amorphous SiO2 surface bearing 4.1 OH groups per nm², reaction O-H* + MoCl5 → O-MoCl4* + HCl at a full inhibitor layer of tris(dimethylamino)(methyl)silane (bound by SiMe(NMe2)3 + H* → SiC5H15N2* + C2H7N; 1.4 per nm²), less one molecule per cell,, slab cell with a surface area of 1.45 nm² by optB88-vdW//r²SCAN+rVV10 (remark: not checked against measurements; one patch of a glass that a learned potential made; the slab has a lower form) => apparent barrier (transition state vs. separated reactants) -0.73 eV, activation barrier from the adsorbed state 0.73 eV, change in transition-state energy on inhibition, inhibited minus uninhibited, most favourable site on each surface -0.11 eV, reaction energy to the adsorbed products, relative to the separated reactants -0.93 eV, E(separated products) − E(separated reactants) -0.53 eV
amorphous Si3N4 with 4.3×10¹⁴ cm⁻² NH2 and 4.3×10¹⁴ cm⁻² NH, reaction N-H* + Ru(dmpd)2 → N-Ru(dmpd)* + Hdmpd (Ru(dmpd)2 = bis(2,4-dimethylpentadienyl)ruthenium) at a full inhibitor layer of acetylacetone (enol) (bound by Hacac + NH2* → C5H7O2* + NH3; 3.4 per nm²), slab cell with a surface area of 1.16 nm² by optB88-vdW//r²SCAN+rVV10 (remark: not checked against measurements; from a constrained structure, not a true saddle; its edge-sharing tetrahedra may be unusually reactive; one patch of a glass that a learned potential made; the slab has a lower form) => apparent barrier (transition state vs. separated reactants) 8.74 eV, activation barrier from the adsorbed state 9.65 eV, change in transition-state energy on inhibition, inhibited minus uninhibited, most favourable site on each surface 8.68 eV
bare W(110), reaction [I]* + HfCp(NMe2)3 → NMe2* + [I]Hf(C5H5)(NMe2)2 (HfCp(NMe2)3 = (cyclopentadienyl)tris(dimethylamido)hafnium) at a full inhibitor layer of iodoethane (bound by EtI → C2H4* + I* + ½ H2; 2.7 per nm²), 1.48 nm² cell by optB88-vdW//r²SCAN+rVV10 (remark: not checked against measurements) => apparent barrier (transition state vs. separated reactants) 0.95 eV, activation barrier from the adsorbed state 1.87 eV, reaction energy to the adsorbed products, relative to the separated reactants -0.37 eV, E(separated products) − E(separated reactants) 0.21 eV
bare Mo(110), reaction Ru(EtCp)2 → C14H17Ru* + H* (by C-H scission; Ru(EtCp)2 = bis(ethylcyclopentadienyl)ruthenium) at a full inhibitor layer of trimethoxy(propyl)silane (bound by Si(nPr)(OMe)3 → SiC5H13O2* + CH2O* + ½ H2; 2.0 per nm²), 1.54 nm² cell by r²SCAN+rVV10 (remark: not checked against measurements; an unconfirmed saddle) => apparent barrier (transition state vs. separated reactants) 0.27 eV, activation barrier from the adsorbed state 1.06 eV, change in transition-state energy on inhibition, inhibited minus uninhibited, most favourable site on each surface 3.36 eV